Calculated properties

Calculations on the yttrium cobalt silicide Y4CoSi2 [C2/m] with r2SCAN yield a net moment of 0.09 μB/atom.